Computed values

When a niobium atom occupying a germanium lattice site in GeSi3 (P-4m2) (alloy with an ordered atomic arrangement) is calculated with r2SCAN with HSE06 band edges (remark: this method missed its lab check), the highest stable charge is 1 e and the lowest stable charge is -1 e.
When gaseous ZnMeI is calculated with PBE0-D3(BJ), the dipole moment is 2.11 D, the HOMO energy is -7.55 eV, the calculated HOMO-LUMO gap is 6.71 eV, the zero-point energy is 95.1 kJ/mol, the standard entropy at 298 K is 308 J/(mol K) and the harmonic wavenumber of the strongest infrared band is 706 cm-1.
When an O atom (neighbours In at 2.10 Å (which has 6 O), In at 2.11 Å (6 O), In at 2.13 Å (6 O)) in amorphous In2O3 (a-In2O3) (quenched structure 1, no defects, broadening of 1 eV, energy axis shifted so the ZnO peak matches experiment) is calculated with r2SCAN with a full core hole (remark: such values missed their lab check; a learned potential made the glass), the onset of the O K-edge absorption (where the cross-section reaches 0.25 Mb) is 531.32 eV, the centroid of the O K-edge absorption (over 528 to 548 eV) is 538.31 eV, the peak energy of the O K-edge absorption (1st of 3 peaks) is 532.9 eV, the peak energy of the O K-edge absorption (2nd of 3 peaks) is 536.8 eV and the peak energy of the O K-edge absorption (3rd of 3 peaks) is 540.0 eV.
We ran r2SCAN meta-GGA on the aluminum self-interstitial in PtAl (P2_13) (remark: not checked against measurements; its lowest form is Al on Pt's site plus Pt interstitial) and found that its migration volume is -2.9 Å³, its Vineyard attempt frequency is 25 THz and its magnitude of the saddle's imaginary frequency is 1.0 THz.
We ran harmonic transition-state theory on optB88-vdW//rev-vdW-DF2 on the reaction Ru(dmbd)(CO)* → Ru(dmbd)* + CO* on Ru(0001) (dmbd: 2,3-dimethylbutadiene) (remark: the same calculation in rev-vdW-DF2 missed its lab check on barriers) and found that its log10 of the forward rate constant in s⁻¹ (200 °C) is 10.5, its log10 of the forward rate constant in s⁻¹ (300 °C) is 11.1, its log10 of the forward rate constant in s⁻¹ (400 °C) is 11.4 and its log10 of the backward rate constant in s⁻¹ (300 °C, per site at unit coverages) is 9.2.
When the bond scission of adsorbed CHOH that gives HCO* and H* on tungsten (110) is calculated with optB88-vdW//rev-vdW-DF2 (remark: not checked against measurements), the reaction energy (each species adsorbed separately) is -1.53 eV.
When tricarbonyl(trimethylenemethane)ruthenium adsorbed on a full inhibitor layer of hexafluoroacetylacetone (enol) (bound by Hhfac → C5HO2F6* + ½ H2; 2.7 per nm²), less one molecule per cell, on Cu (111), bare (surface cell area 1.48 nm²) is calculated with rev-vdW-DF2//r2SCAN+rVV10 (remark: not checked against measurements; the inhibitors move aside, over an unknown barrier), the molecular adsorption energy (negative if bound) is -0.55 eV.
When gaseous BMe(OH2) (name: aqua(methyl)boron) is calculated with r2SCAN-D4//ωB97X-D3(BJ) (remark: not checked against measurements), the vertical ionization energy is 8.87 eV and the adiabatic ionization energy is 6.00 eV.
We ran r2SCAN meta-GGA on La-substituted wurtzite GaN (33.3% cation-site substitution) ((0001) film, biaxial strain ε = -2%, one Ga32La16N48 quasirandom cell, no domain walls) (remark: not checked against measurements) and found that its elastic constant C11 is 189 GPa, its elastic constant C12 is 111 GPa, its elastic constant C13 is 98 GPa, its elastic constant C33 is 215 GPa and its elastic constant C44 is 33 GPa.
We ran scalar-relativistic LDA on the Rb–Cd pair (neutral atoms, isolated) (lowest electronic state found, relative to the separated-atom limit) (remark: not checked against measurements) and found that its interaction energy (3.5 Å apart) is -0.201 eV.
We ran HSE06-D3(BJ)//r2SCAN+rVV10 on the reaction O-H* + Si(nPr)(OMe)3 → O-Si(nPr)(OMe)2* + MeOH (Si(nPr)(OMe)3 = trimethoxy(propyl)silane) on amorphous TiO2 with 4.1 OH per nm² (1.46 nm² cell) (remark: r2SCAN+rVV10 missed its lab check on barriers; one patch of a glass that a learned potential made; the saddle covers only part of the step; the saddle may be that of another motion) and found that its activation barrier (from the adsorbed state) is 0.58 eV and its transition-state energy (relative to the separated reactants) is -0.90 eV.
We ran ωB97M-V/SMD//B3LYP-D4 on the Si-O bond-breaking step in wet etching of borosilicate glass (cluster model Si(OH)3-OB(OH)3⁻) by aqueous HF2⁻ (1 M etchant, 3 more waters treated explicitly, associative channel, distinct from the lowest-lying path found) (remark: this method missed its lab check; continuum solvation is poor at so high a charge) and found that its Gibbs energy barrier at 25 °C (largest rise from the reactants or any minimum reached first) is 57.2 kJ/mol.
We ran ωB97M-V/SMD//B3LYP-D4 with 12 explicit outer waters on [Ga(OH)3(H2O)2](aq) (singlet, trigonal-bipyramidal structure) and found that its mean total intrinsic atomic orbital charge on the outer waters is -0.07 e.
When an O atom (bonded to 1 In and 2 Ga; to 1 In and 3 Ga without the defect; 3.52 Å from the defect) at interstitial H (charge -1; as a hydroxyl; nearest metals Ga at 2.5 Å, Ga at 2.6 Å, Zn at 2.6 Å, In at 2.8 Å and Ga at 2.8 Å) in amorphous InGaZnO_x (In/Ga/Zn molar ratio 1/2/1) is calculated with r2SCAN meta-GGA (remark: not checked against measurements; a learned potential made the glass; it may ionize in a larger cell; metals trap two of the electrons, and in HSE06 such forms are almost never as stable as charge +1; without the cell's charged background, about 0.2 eV higher per unit of positive charge; with the core hole its sign may differ), the initial-state O 1s binding-energy shift (relative to its element's mean in the defect-free film) is -0.42 eV and the initial-state O 1s binding-energy shift (relative to the same atom without the defect) is -0.10 eV.
We ran r2SCAN+rVV10 on a nitrogen vacancy point defect sitting on the 180° wall between polar domains, wall plane (21-30), in AlN with the wurtzite (B4) structure (array of kinks spaced 2.5 cells apart on an IDB*, wall moves as the kinks move, defect of charge +3, wall area 123 Å²/defect) (remark: not checked against measurements; uncorrected for its images' field, which can attract the wall) and found that its binding energy to the wall (positive if they attract) is 0.521 eV and its size of its energy difference between the two domains is 0.000 eV.
When a surface Zn atom (bonded to 4 O; 1.1 Å below the adsorbate-free surface's top heavy atom) beside intact adsorbed TiCl4 on amorphous InGaZnO4 with 6.9 OH per nm² (coverage 0.86 per nm²) is calculated with PBEsol ΔSCF on r2SCAN+rVV10 geometries (remark: its lab check passed, but had no case like this; one small patch, and a learned potential made the glass; the surface is metastable, as it has a lower form; its calibration, in a metal, may not carry over; a bond of the surface opens), the core-level Zn 2p3/2 binding energy (from the vacuum level of the adsorbate-free surface, calibrated to one measured line) is 1026.64 eV.